germanium (111) surface, fully hydrogen-terminated with one H per top Ge atom, after adsorbing 9.6 H per nm², A = 1.25 nm² per surface cell
functional: r2SCAN+rVV10
remark: a rebuilt layer, which a real surface needn't reach; from a provisional projection
mean Ge–Ge back-bond ICOHP before modification (intact bonds, lifted surface Ge bonded to 2 added H): -5.29 eV
mean ICOHP of unbroken backbonds to Ge after surface modification (lifted surface Ge bound to 2 of the added H atoms): -5.37 eV